Simulation summary

Compound  Space group  Method  Remark  Formation energy referenced to the P21/m phases of Sc2InN3 and Ga2InN3 [meV per atom]
monoclinic In2Ga3ScN6  Pm, monoclinic  PBEsol  doubtful: the cell and its end members may not have kept one structure  40.88
ScGaInN3  Pm  PET-OMat-S (machine-learned potential)  doubtful: the cell and its end members may not have kept one structure  70.49